DFT results

Task: estimate the r2SCAN on PBEsol geometries result for randomly distributed substitutional Al on Si sites in NiSi (Pnma) (Si-site fraction 24%, overall site fraction 12.0/100) (remark: a cell changed shape, which a film might not allow).
Answer: rough share of the projected density of states at the Fermi level (on Ni) 84 %, rough share of the projected density of states at the Fermi level (on Si) 14 % and rough share of the projected density of states at the Fermi level (on Al) 3 %

Q: What does DFT-r2SCAN give for an O atom (bonded to 1 Ga and 2 Zn; 3.21 Å from the defect) at interstitial H (charge -1; as a hydroxyl; nearest metals Zn at 2.3 Å, Ga at 2.4 Å, Ga at 2.5 Å, Ga at 2.7 Å and Ga at 2.8 Å) in a-Ga-Zn-O (cation ratio Ga:Zn = 2:1) (remark: not checked against measurements; a learned potential made the glass; metals trap two of the electrons; includes a lasting rearrangement of the glass; without the cell's charged background, about 0.2 eV higher per unit of positive charge; with the core hole its sign may differ)?
A: The initial-state O 1s binding-energy shift (relative to its element's mean in the defect-free film) is -0.12 eV and the initial-state O 1s binding-energy shift (relative to the same atom without the defect) is 0.14 eV.

Q: What does DFT-PBEsol give for the band of the O-H stretch of hydrogen-bonded OH bonded to Ti (the higher in wavenumber of 2 such; one mode per cell) on anatase (001) surface of TiO2, hydroxylated with 4.7 terminal OH per nm² (cell area 1.3 nm²) (remark: not checked against measurements; the real surface's full reconstruction is left out)?
A: The infrared intensity (per cell, field normal to the surface) is 11 km/mol.

Q: What does DD-PBE0 on HSE06 geometries give for a defect pair of nitrogen-site arsenic and gallium-site iron in GaN (charge +2, spin 5/2, about Cs symmetry, nucleus: Ga with 4 N at 1.93 to 1.96 Å, 3.27 Å from the atom with the most spin, mean of 4 alike) (remark: a state with opposed spins is lower; not HSE06's ground state; the isotropic part lacks core polarization)?
A: The isotropic ⁶⁹Ga hyperfine coupling a is 8.92 MHz and the axial ⁶⁹Ga hyperfine coupling b (A∥ = a + 2b) is 1.32 MHz.

Task: estimate the r2SCAN+rVV10 on rev-vdW-DF2 geometries result for an ordered monolayer of the phosphonic acid C6H7O3P (R-PO(OH)2 → RPO3* + H2, R = phenyl) on adsorbate-free Au(111) surface (molecular coverage 3.43 nm⁻², 1 per periodic cell) (remark: not checked against measurements; without the herringbone reconstruction).
Answer: reaction energy per molecule (from the uncoated surface and the gas, negative if favourable) 0.82 eV and work function of the uncoated surface 5.28 eV

Task: estimate the r2SCAN on r2SCAN+rVV10 geometries result for an O atom (in C9H21O3Ti; bonded to C and Ti; accepting an H bond from O; one of 3 alike) of the adsorbed product of the step O-H* + Ti(OiPr)4 → O-Ti(OiPr)3* + iPrOH on amorphous Ta2O5 with 4.7 OH per nm² (coverage 0.79 per nm²) (remark: one small patch, and a learned potential made the glass; the surface is metastable, as it has a lower form; the product may have lower forms).
Answer: Bader charge of O (ground state) -1.12 e, Bader charge of O (with the core hole, counting its charge) -0.70 e, adsorbate's gain of Bader electrons with the core hole (which overstates the charge transfer) 0.20 and range of the initial-state O 1s shifts over the like atoms (highest less lowest) 0.14 eV

Task: estimate the PBE0-D3(BJ) on r2SCAN+rVV10 geometries result for the reaction In-O + H2S → In-SH + H-O of one molecule with one In-O bond in vitreous InGaZnO4 (minimum from a search over such bonds) (remark: the same calculation in r2SCAN+rVV10 missed its lab check on reaction energies; a learned potential made the glass; the search is unsure in glasses with a metal; the attacked bond doesn't fully break).
Answer: reaction energy (from the free gas and the empty glass, negative if favourable) -0.60 eV

Task: estimate the HSE06-D3(BJ)//r2SCAN+rVV10 result for the reaction Si-H* + Sn(iPr)(NMe2)3 → Si-Sn(iPr)(NMe2)2* + HNMe2 (ligand exchange on a hydrogen-ended surface) on Si(100)-(2×1) with a monolayer of hydrogen (one H on every dimerized Si) (1.18 nm² supercell) (remark: not checked against measurements; includes a rearrangement after desorption).
Answer: overall barrier (largest rise from any state to a later one, desorption included) 0.38 eV

Q: What does DFT-r2SCAN give for an O atom (bonded to 1 In and 2 Ga; 4.00 Å from the defect) at interstitial H (charge -1; as H on metal; nearest metals Zn at 1.6 Å, Ga at 2.9 Å, In at 3.0 Å, Zn at 3.0 Å and In at 3.5 Å) in In-Ga-Zn oxide (amorphous, 2:1:2 metal atomic ratio) (remark: such values missed their lab check; a learned potential made the glass; usually not the lowest form at this charge)?
A: The quadrupole coupling C_Q of ¹⁷O is 4.96 MHz and the field-gradient asymmetry η is 0.37.

Q: What does ωB97M-V//PBE0-D3(BJ) give for the gas-phase reaction In(OMe)3 + HF → InF(OMe)2 + MeOH (remark: not checked against measurements)?
A: The Gibbs energy of reaction at 700 K and 1 bar is -60 kJ/mol.

Q: What does DFT-HSE06 give for a N3≡Ga• dangling bond near the Al2O3/Al0.25Ga0.75N(0001) interface (0.9 Å into the Al0.25Ga0.75N from interface 1, the Ga face, (0001), of Al0.25Ga0.75N against Al2O3, total charge 0, reaction: Ga-H + NH3 → Ga-NH2 + H2) (remark: one path at one site in one model; an end point may not be fully relaxed; not checked against measurements)?
A: The reverse barrier is 0.64 eV.

Task: estimate the LAK on r2SCAN geometries result for P63mc InN containing 2.0×10²¹ cm⁻³ of Si_In substitutional defects (6.25% of In sites) (neutral dopants on a regular lattice, r2SCAN cell of the dopant-free crystal, SOC off) (remark: not checked against measurements).
Answer: shift of the valence band edge on doping (aligned at the host's cores) -0.029 eV, spectral weight kept by the valence band edge 77 %, share of the valence band edge on Si 0.2 %, shift of the conduction band edge on doping (aligned at the host's cores) -0.157 eV, spectral weight kept by the conduction band edge 95 % and share of the conduction band edge on Si 3.0 %

Q: What does DFT-PBEsol give for Hf0.5Zr0.5O2, polar orthorhombic phase (Pca21) (-3% biaxial strain relative to the polar phase's (011) plane, lowest-energy orientation for this phase, one Hf16Zr16O64 SQS cell) (remark: not checked against measurements)?
A: The energy relative to the polar Pca21 film is 0.0 meV per formula unit.

Q: What does r2SCAN+rVV10 give for the ligand transfer F* + SiH4 → H* + SiH3F, which hands H to a top Hf atom (originally bonded to 5 F and 3 O) on fluorinated monoclinic HfO2(-111), with 18.3 F per nm² (1.31 nm² cell) (remark: this method missed its lab check on barriers; the starting site has a lower form; the surface is metastable, as it has a lower form)?
A: The activation barrier (from the adsorbed state) is 1.06 eV, the transition-state energy (relative to the separated reactants) is 0.78 eV and the reverse barrier (from the adsorbed products) is 0.05 eV.

Task: estimate the r2SCAN with semicore states result for an O atom (bonded to 1 In, 2 Ga and 1 Zn at 1.83 to 2.52 Å) in amorphous In-Ga-Zn oxide (In:Ga:Zn = 1:3:2) (defect-free, quenched sample 8) (remark: such values missed their lab check; a learned potential made the glass).
Answer: quadrupole coupling C_Q of ¹⁷O -2.23 MHz

Task: estimate the DFT-PBEsol result for Cr-doped Σ13 (31-40)[0001] symmetric tilt grain boundary in hcp Ru (area per solute atom of 0.83 nm²) (remark: the same calculation in r2SCAN missed its lab check).
Answer: segregation energy from a substitutional site in bulk Ru (negative if bound) (most stable site) -0.45 eV

Q: What does HSE06 on r2SCAN geometries give for an In atom (neighbours O at 2.00, 2.13, 2.15, 2.17 and 2.17 Å; nearest metal Zn at 2.98 Å; 4.38 Å from the defect) at an O vacancy holding one H (charge 0; as H on metal; the missing O was bonded to 3 In; nearest metals In at 2.1 Å, In at 2.2 Å, In at 2.8 Å, In at 2.9 Å and In at 3.5 Å) in a-In-Zn-O (cation ratio In:Zn = 2:1) (remark: a learned potential made the glass; the structure isn't a minimum in HSE06; this form is never the stable one in HSE06)?
A: The net s spin on the atom (in its PAW sphere) is -0.001 electrons, the net p spin on the atom (in its PAW sphere) is -0.001 electrons and the net d spin on the atom (in its PAW sphere) is 0.000 electrons.

Task: estimate the DFT-PBEsol result for the band of the skeletal bend at N bonded to two C, Ir and Ti (mixed with the symmetric Ti-N stretch of N bonded to two C, Ir and Ti; rock of CH3 bonded to N; the higher in wavenumber of 2 such; one mode per cell) at the reacting site after the step Ti(NMe2)4 → Ti(NMe2)3* + NMe2* on bare iridium (111) substrate (cell area 1.0 nm²) (remark: such values missed their lab check in r2SCAN+rVV10; the product may have lower forms).
Answer: harmonic wavenumber 516 cm-1

Task: estimate the r2SCAN with a full core hole result for an O atom (neighbours Ga at 1.81 Å (which has 4 O), Ga at 1.90 Å (5 O), In at 2.08 Å (5 O)) in a-In-Ga-O (cation ratio In:Ga = 1:2) (non-defective cell, melt-quench realization 8, spectrum broadened by 1 eV, photon energies calibrated using the experimental ZnO peak) (remark: not checked against measurements; a learned potential made the glass).
Answer: peak cross-section of the O K-edge absorption (1st of 2 peaks) 1.17 Mb and peak cross-section of the O K-edge absorption (2nd of 2 peaks) 0.93 Mb

Q: What does r2SCAN+rVV10 give for antipolar orthorhombic (Pbca) ZrO2 with Sc on 6.25% of the cation sites and H on 3.12% of the anion sites (stress-free, one quasi-random Zr30Sc2O62H2 cell) (remark: not checked against measurements)?
A: The shortest edge of the pseudocubic cell is 5.028 Å, the middle edge of the pseudocubic cell is 5.086 Å and the longest edge of the pseudocubic cell is 5.250 Å.

Task: estimate the DFT-r2SCAN result for a defect pair of tin-site gallium and interstitial hydrogen in rutile SnO2 (charge 0, Cs symmetry, local vibrational mode: the highest of 4, mainly a stretch of O-H).
Answer: harmonic wavenumber 3450 cm-1, harmonic wavenumber (D in place of the defect's H) 2511 cm-1 and harmonic wavenumber (¹⁸O in place of ¹⁶O at an O 0.98 Å from the defect's H) 3439 cm-1

Task: estimate the PBEsol ΔSCF on r2SCAN+rVV10 geometries result for a Br atom (bonded to Hf, and to Co of the surface; one of 2 alike) of intact adsorbed HfBr4 on bare Co(0001) slab (1.19 nm⁻² coverage) (remark: its lab check passed, but had no case like this).
Answer: core-level Br 3d5/2 binding energy (from the Fermi level, calibrated to one measured line) 68.99 eV

Q: What does DFT-r2SCAN give for an In atom (bonded to 5 O; 2.54 Å from the defect) at interstitial H (charge -1; as a hydroxyl; nearest metals Ga at 2.5 Å, In at 2.5 Å, In at 2.7 Å, In at 2.7 Å and In at 2.8 Å) in a-In-Ga-O (cation ratio In:Ga = 1:1) (remark: not checked against measurements; a learned potential made the glass; it may ionize in a larger cell; metals trap two of the electrons, and in HSE06 such forms are almost never as stable as charge +1; includes a lasting rearrangement of the glass; without the cell's charged background, about 0.2 eV higher per unit of positive charge; with the core hole its sign may differ)?
A: The initial-state In 1s binding-energy shift (relative to its element's mean in the defect-free film) is 0.06 eV and the initial-state In 1s binding-energy shift (relative to the same atom without the defect) is 0.36 eV.

Q: What does r2SCAN ΔSCF on r2SCAN+rVV10 geometries give for an N atom (in C9H17N2Zr; bonded to 2 C and Zr) of the adsorbed product of the step O-H* + ZrCp(NMe2)3 → O-Zr(C5H5)(NMe2)2* + HNMe2 on (111) facet of In2O3 in the bixbyite structure, hydroxylated to 3.4 bridging OH per nm² (0.56 nm⁻² coverage) (remark: its lab check passed, but had no case like this; the product may have lower forms)?
A: The core-level N 1s binding energy (from the vacuum level of the adsorbate-free surface, calibrated to one measured line) is 402.55 eV.